Pd5SSc (#123), neutral S vacancy (V_{S}), supercell of 28 atoms by rev-vdW-DF2 → DOS within ~0.4 eV of EF 0.394 states/eV per atom
fcc Ir (#225), substitutional Hf (Hf_{Ir}), 1 out of 27 by HSE06 → DOS within ~0.4 eV of EF 0.655 states/eV per atom
Cr4W (#87), neutral W-on-Cr antisite (W_{Cr}), supercell of 25 atoms by PBEsol → DOS within ~0.4 eV of EF 0.756 states/eV per atom
Au4Ga3La2Zn (#21), Zr-on-La substitution (Zr_{La}), 1 out of 6 by HSEsol → DOS within ~0.4 eV of EF 0.442 states/eV per atom
Hf5Mo5Ge6 (P321), neutral Hf vacancy (15-fold site), 32-atom cell by r2SCAN → DOS within ~0.4 eV of EF 0.558 states/eV per atom
CuF3Rb (#127), neutral interstitial Rb (Rb_{i}), supercell of 30 atoms by r2SCAN → DOS within ~0.4 eV of EF 0.309 states/eV per atom
BaPdSb2 (P21/m) by PBEsol → DOS within ~0.4 eV of EF 0.377 states/eV per atom
Al2Rh (#189), Pd-on-Rh substitution (Pd_{Rh}) (site 1 of 2), dopant: Pd, 5.56% by HSE06 → DOS within ~0.4 eV of EF 0.231 states/eV per atom
Cu3O6Ru (#148), Co-on-Ru substitution (Co_{Ru}) (site 2 of 2), 1 out of 4 by r2SCAN → DOS within ~0.4 eV of EF 0.437 states/eV per atom, spin polarization near the Fermi level -19.10 %, total spin magnetic moment of the cell 2.97 μB, largest atomic spin magnetic moment 1.288 μB
Sr3TaTi2O9 (P-3m1), neutral Ta-on-Ti antisite, 45-atom cell by PBEsol → DOS within ~0.4 eV of EF 0.196 states/eV per atom
In3S4 (#141), Cd-on-In substitution (Cd_{In}) (6-fold site), 1 out of 12 by HSE06 → DOS within ~0.4 eV of EF 0.249 states/eV per atom
Cu2GeLaSi (#107), In-on-Si substitution (In_{Si}), 1 out of 5 by r2SCAN → DOS within ~0.4 eV of EF 0.306 states/eV per atom
Y3Cu9Al2 (C2/m) by r2SCAN → DOS within ~0.4 eV of EF 0.488 states/eV per atom
AlV3W2 (#123) by r2SCAN+D3(BJ)-ATM+SOC (remark: doubtful: the average over energy may be far from the value at the Fermi level itself, and can even change the other way) → DOS within ~0.4 eV of EF 0.768 states/eV per atom
alpha-Ta2C (P-3m1) by optPBE-vdW → DOS within ~0.4 eV of EF 0.285 states/eV per atom
Y2RhSi3 (P63/mmc), Zr substituting for Y (next to 12 Si), 1 in 8 by r2SCAN+SOC → DOS within ~0.4 eV of EF 0.285 states/eV per atom
N4Sc4Ti (#87), W-on-Sc substitution (W_{Sc}), 1 out of 16 by PBEsol → DOS within ~0.4 eV of EF 0.400 states/eV per atom
HgIn2Te2 (#2) by LDA → DOS within ~0.4 eV of EF 0.360 states/eV per atom
Ge4NiPtZr2 (#6), Ga-on-Ge substitution (Ga_{Ge}) (next to 2 Ni and 1 Pt), 1 out of 16 by HSE12s → DOS within ~0.4 eV of EF 0.314 states/eV per atom
HfNi4P2 (P42/mnm), neutral P vacancy, 28-atom cell by AM05 → DOS within ~0.4 eV of EF 0.717 states/eV per atom
SeTi (#62) by PBEsol → DOS within ~0.4 eV of EF 0.615 states/eV per atom
Co2Ni9Rh (#123), neutral Ni vacancy (V_{Ni}) (site 2 of 4), supercell of 48 atoms by r2SCAN → DOS within ~0.4 eV of EF 1.073 states/eV per atom, spin polarization near the Fermi level -70.48 %, total spin magnetic moment of the cell 46.28 μB, largest atomic spin magnetic moment 2.088 μB
tetragonal Si2Y, Ge-on-Si substitution (Ge_{Si}), 1 out of 20 by HSE06 → DOS within ~0.4 eV of EF 0.341 states/eV per atom
CaCuSb (P63/mmc) by HSE06 → DOS within ~0.4 eV of EF 0.050 states/eV per atom